At the TASK level, the InSeO₃F(100) surface (space group P1̄, #2) (d_slab = 8.2 Å) shows a calculated band gap of 4.64 eV.
According to HISS, the (010) surface of cobalt manganese sulfide CoMnS₃ (space group P2₁/m, #11) (d_slab = 9.8 Å) has a calculated band gap of 0.00 eV.
According to HSEsol, the intermetallic AuZn₅(010) surface (space group P2₁/m, #11) (d_slab = 12.0 Å) has a calculated band gap of 0.00 eV.
According to HSEsol, a film with its surfaces parallel to the (110) planes of titanium niobium antimonide Ti₂NbSb (with a thickness of about 10 Å, orientation given in the ordered crystal's own axes) has a calculated band gap of 0.00 eV.
At the DFT (r2SCAN) level, intermetallic CoPt₂ (space group Cmcm, #63) shows a calculated band gap of 0.00 eV.
At the hybrid DFT (HSE06) level, a film with its surfaces parallel to the (110) planes of intermetallic SnAu (about 15 Å thick, with aluminum in place of the outermost tin) shows a calculated band gap of 0.00 eV.
At the DFT (r2SCAN) level, a film with its surfaces parallel to the (112̄0) planes of Rb₃HCl₂ (roughly 9 Å in thickness, a {110} face of the cubic parent, outermost rubidium substituted with thallium) shows a calculated band gap of 3.17 eV.
According to hybrid DFT (HSE06), the (110) surface of Ti4Nb4Ir (space group I4/mmm) (13.6 Å film) has a calculated band gap of 0.00 eV.
According to hybrid DFT (HSE06), intermetallic Sc₄Pd₂CuIn (space group R3̄m, #166) has a calculated band gap of 0.00 eV.
According to HISS, Nb3N2 (space group R-3c) has a calculated band gap of 0.00 eV.
According to DFT-PBEsol, the (0001) surface of zirconium titanium germanide ZrTi₆Ge₄ (space group R3̄m, #166) (d_slab = 21.1 Å) has a calculated band gap of 0.00 eV.
According to BEEF-vdW, a film with its surfaces parallel to the (010) planes of calcium vanadium oxide Ca₂VO₄ (thickness t ≈ 14 Å (ordered-cell indices), Pb substitution at the outermost Ca sites) has a calculated band gap of 0.00 eV.